Q: What does BEEF-vdW give for LaYPdZn (space group Amm2)?
A: The ΔEf is -0.6 eV/atom.

Task: estimate the DFT-PBEsol result for tetragonal Ag₂Cu₂TiS₄ (space group I-42m, tetragonal).
Answer: ΔEf -0.6 eV/atom

Task: estimate the MS1 result for trigonal InAl₂AsP₂ (space group P3m1, trigonal).
Answer: ΔEf -0.5 eV/atom

Q: What does hybrid DFT (HSE06) give for cubic IrRh₇ (space group Fm-3m, cubic)?
A: The ΔEf is 0.0 eV/atom.

Task: estimate the PBEsol+SOC result for tetragonal Mg₃ZrIr₄ (space group P4/mmm, tetragonal) (remark: doubtful: it includes the strain energy of another functional's geometry).
Answer: ΔEf -0.5 eV/atom

Q: What does hybrid DFT (HSE06) give for tetragonal V₂TaSi₂ (space group P4/mbm, tetragonal) (remark: doubtful: it includes the strain energy of another functional's geometry)?
A: The ΔEf is -0.6 eV/atom.

Q: What does r2SCAN+D3(BJ) give for trigonal InPbS₃ (space group P-31m, trigonal)?
A: The ΔEf is -0.5 eV/atom.

Task: estimate the r2SCAN+SOC result for monoclinic palladium diarsenide (PdAs₂) (space group C2/c, monoclinic) (remark: doubtful: it includes the strain energy of another functional's geometry).
Answer: ΔEf -0.3 eV/atom

In the lab, NbNi3 (δ) shows a formation enthalpy of -130 kJ/mol.
Q: What does DFT (LDA) give for cubic NbNi₃ (space group Pm-3n, cubic)?
A: The ΔEf is -0.3 eV/atom.

Task: estimate the rev-vdW-DF2 result for rhombohedral HfSeH₂ (space group R-3m, rhombohedral).
Answer: ΔEf -0.8 eV/atom

Q: What does DFT (r2SCAN) give for Be5Pd (space group F-43m)?
A: The ΔEf is -0.3 eV/atom.

In experiments on ZnCu3 (phase not stated), the formation enthalpy is -30.1 kJ/mol (298 K).
Q: What does MS-PBEl give for cubic ZnCu₃ (space group Fm-3m, cubic)?
A: The ΔEf is 0.0 eV/atom.

Q: What does DFT (r2SCAN) give for CaIn4Sb2 (space group R-3m)?
A: The ΔEf is -0.2 eV/atom.

Task: estimate the DFT-PBEsol result for tetragonal TiPdNiAu (space group I-4m2, tetragonal).
Answer: ΔEf -0.5 eV/atom

Q: What does PET-MAD-S 1.6 (machine-learned potential) give for AuSnSb (space group P3m1)?
A: The ΔEf is 0.0 eV/atom.

Q: What does DFT (LDA) give for tetragonal ScPd₄ZnGa₂ (space group P4/mmm, tetragonal) (remark: doubtful: it includes the strain energy of another functional's geometry)?
A: The ΔEf is -0.7 eV/atom.